Calculated properties

crystal & symmetry & system & method & remark & result \\
\hline
LaCu2Al & P63/mmc & - & WC & - & theoretical E$_{g}$ 0.0 eV \\
PtNa$_{2}$I$_{6}$ & R$\bar{3}$, No. 148 & +3% [11$\bar{2}$0] uniaxial strain & HSE06+D3(BJ) & - & theoretical E$_{g}$ (direct) 1.959 eV; energy relative to the unstrained structure 1.991 meV atom⁻¹; σ (uniaxial, tension positive) 0.649 GPa \\
Cd$_{2}$GeTe$_{4}$ & I$\bar{4}$, No. 82 & - & LDA & - & average volume per atom 31 A^3/atom \\
AlAgCa$_{2}$S$_{4}$ & I$\bar{4}$2m, No. 121 & - & r²SCAN & - & one-third of the trace of the high-frequency dielectric tensor 4.250; polarization-averaged long-wavelength refractive index 2.062; birefringence n$_{∥}$ − n$_{⊥}$ relative to the optic axis -0.074 \\
ordered In$_{0.8}$Al$_{0.2}$Sb & R3m, No. 160 & - & r²SCAN & - & effective mass of electrons 0.02 m_e \\
Ti$_{2}$N & P$\bar{3}$m1, No. 164 & [11$\bar{2}$0]–[1$\bar{1}$00] shear strain: +1.2% & LDA & - & density of states N(E) averaged over approximately E$_{F}$ ± 0.2 eV 1.048 states/eV per atom; avg. Fermi velocity v$_{F}$ 2.181 10⁵ m/s; energy relative to the unstrained structure 0.816 meV atom⁻¹; shear stress τ 1.919 GPa \\
ordered Hf$_{2.5}$Zr$_{0.5}$C & C2/m, No. 12 & - & r²SCAN & - & average distance between Zr and its 2 nearest neighbours 2.300 Å; average distance between Hf and its 2 nearest neighbours 2.258 Å \\
Ca3Sn & Pm-3m & - & GGA-PBEsol & without LO-TO splitting & maximum zone-center phonon frequency (no LO-TO splitting) 222 cm^-1 \\
ordered Sn$_{0.5}$Ge$_{0.2}$Si$_{0.3}$ & Imm2, No. 44 & (100) plane strained biaxially by -0.8% & HSE & - & density of states N(E) averaged over approximately E$_{F}$ ± 0.2 eV 0.031 states/eV per atom; energy relative to the unstrained structure 1.499 meV atom⁻¹; half-trace of the in-plane stress tensor (compression negative) -1.079 GPa \\
ordered In$_{0.2}$Al$_{0.8}$Sb & I$\bar{4}$m2, No. 119 & (001) plane strained biaxially by -2.4% & LDA & - & average volume per atom 29 A^3/atom \\
Mg2Si & Fm-3m & at 1.5 GPa & PET-MAD-S 1.6 (machine-learned potential) & - & wavenumber of the lowest-lying optical phonon at the Brillouin zone centre (negative if imaginary) 279.4 cm^-1 \\
ordered ZrIn$_{0.5}$Al$_{0.5}$ & P4/mmm, No. 123 & (100) plane strained biaxially by -0.5% & r²SCAN & - & cell parameter along the c axis 8.662 Å; mass per unit volume 6.592 g cm⁻³; mean NN distance 2.981 Å; minimum first-shell distance around Zr 2.956 Å; distance from zirconium to the furthest atom in its first coordination sphere 3.181 Å; lattice strain Δd/d$_{0}$ of the (100) planes 0.334 % \\